When Na2PdAuPb2 [F222, #22] is calculated with GGA-PBEsol, the crystal density is 9.263 g/cm^3, the average distance from each atom to its closest neighbor is 2.920 Å, the mean separation ⟨d⟩ between gold and its 10 closest neighbors is 2.941 Å and the mean separation ⟨d⟩ between palladium and its 10 closest neighbors is 2.941 Å.

When a (11-20)-oriented surface of Al3N2As [P3m1, #156] (film 6.5 angstroms in thickness) is calculated with GGA-PBEsol, the average distance from each atom to its closest neighbor is 1.947 Å, the film thickness measured between the outermost atomic centers is 6.621 Å and the smallest interatomic separation is 1.813 Å.